Computed values

monoclinic PVS4 [C2/m], 2D form, thickness of 2 layers; r²SCAN+D3(BJ); net magnetic moment μ: 0.33 μB per atom
Rb2K2BeAs2, film with its surfaces parallel to the (11-20) planes, thickness t ≈ 8 Å (ordered-cell indices), Fe substitution at the outermost Be sites; r²SCAN; net magnetic moment μ: 0.38 μB per atom
L12 CrPt3 [Pm-3m]; PBEsol; net magnetic moment μ: 0.66 μB per atom; vs measured: saturation moment per atom 0.545 μB (Cu3Au type, 0 K, ordered state)
Cr3Pd2, film with its surfaces parallel to the (110) planes, around 8 angstroms thick, outermost chromium swapped out for tantalum; optPBE-vdW; net magnetic moment μ: 0.08 μB per atom
Rb2MnI6 [Fm-3m]; r²SCAN+rVV10; net magnetic moment μ: 0.33 μB per atom
hexagonal Hf2Co3Al [P6_3/mmc], (10-10) surface, slab thickness = 8.7 Å; HSE06 (remark: doubtful: the cells may be in different spin or electronic states, so their differences needn't come from the stated change); net magnetic moment μ: 0.55 μB per atom
monoclinic Co7Ge3 [C2/m], (110) surface, slab thickness = 14.3 Å; PBEsol; net magnetic moment μ: 0.59 μB per atom
tetragonal Fe4Pd5 [I4/mmm]; optB88-vdW; net magnetic moment μ: 1.45 μB per atom
MgMnGe, film with its surfaces parallel to the (100) planes, film thickness ~8 Å; r²SCAN; net magnetic moment μ: 1.10 μB per atom
triclinic VRhMn2Se8 [P-1]; r²SCAN+rVV10; net magnetic moment μ: 0.53 μB per atom
trigonal Rb2LiCrI6 [P-3m1]; HISS; net magnetic moment μ: 0.30 μB per atom
TaTiCo6 [Pmm2]; BEEF-vdW; net magnetic moment μ: 0.70 μB per atom
hexagonal IrCo [P-6m2]; r²SCAN; net magnetic moment μ: 1.28 μB per atom
rhombohedral MgVN2 [R-3m], (10-10) surface, slab thickness = 4.2 Å; HSE06; net magnetic moment μ: 0.05 μB per atom
BaNiO2, (100) film, about 14 Å thick, with Se for the outermost O; optPBE-vdW; net magnetic moment μ: 0.04 μB per atom
tetragonal FeZn [P4/mmm], (110) surface, slab thickness = 7.1 Å; HSE06 (remark: doubtful: the cells may be in different spin or electronic states, so their differences needn't come from the stated change); net magnetic moment μ: 1.46 μB per atom